WC run on NbCoSn [I-4m2, No. 119], Fe-on-Co substitution, doped at 1 in 8, biaxially strained by -1.5% in the (001) plane (remark: doubtful) finished: net spin moment of the cell = 0.997 μB
DFT-HSE06 run on Sn3GeSi2N8 [Pm, No. 6], C-on-N substitution (site 2 of 8), C doping level: 12.5% (remark: doubtful) finished: net spin moment of the cell = 0.200 μB, largest spin moment on one atom = 0.107 μB
SCC-DFTB+LJ (tight binding) run on C, N on a lattice site in a sheet, in-plane strain εxx = εyy = +1.5%, 12.5% N (remark: doubtful) finished: net spin moment of the cell = 0.000 μB, largest spin moment on one atom = 0.000 μB
DFT-PBEsol run on SnHfO4 [Cmmm, No. 65], neutral Sn monovacancy, supercell of 24 atoms finished: net spin moment of the cell = 3.998 μB, largest spin moment on one atom = 0.635 μB
DFT-PBE run on WCrSe4 [P-6m2, No. 187], Br-on-Se substitution (next to 3 W), substituted fraction x = 1/16 (remark: doubtful: the moment doesn't fit the electron count, so bands are partly filled on this k-mesh) finished: net spin moment of the cell = 0.526 μB, largest spin moment on one atom = 0.149 μB
DFT-PBE run on Pb6S5Se [P-3m1, No. 164], Cu-on-Pb substitution (site 3 of 3), Cu doping level: 5.56% (remark: doubtful) finished: net spin moment of the cell = 0.158 μB, largest spin moment on one atom = 0.025 μB
PBEsol+D3(BJ) run on ordered In1.5Al0.5O3 [R3, No. 146], Ge-on-In substitution (site 3 of 3), Ge doping level: 16.7% (remark: doubtful) finished: net spin moment of the cell = 0.092 μB, largest spin moment on one atom = 0.034 μB
DFT (LDA) run on WMoSTe3 [P3m1, No. 156], Sb-on-Te substitution (site 1 of 3), Sb doping level: 8.33% (remark: doubtful) finished: net spin moment of the cell = 0.004 μB, largest spin moment on one atom = 0.001 μB
DFT-PBEsol run on LaYO3 [P3m1], Zr substituting for Y, 16.7% Zr finished: net spin moment of the cell = 1 μB, largest spin moment on one atom = 0.077 μB
r2SCAN+rVV10 run on Zr2IrAuSn2 [R3m, No. 160], Fe-on-Ir substitution, substituted fraction x = 1/4 finished: net spin moment of the cell = 1 μB, largest spin moment on one atom = 1.681 μB
DFT-PBE run on tetragonal PbTiO3 [P4mm], N substituting for O (1-fold site), under +0.5% of biaxial strain in the (001) plane, 5.56% N (remark: doubtful) finished: net spin moment of the cell = 0.412 μB, largest spin moment on one atom = 0.162 μB
rev-vdW-DF2 run on ordered Hf0.5Zr0.5S2 [C2/m, No. 12], Bi-on-Zr substitution, Bi doping level: 25% (remark: doubtful) finished: net spin moment of the cell = 0.273 μB, largest spin moment on one atom = 0.025 μB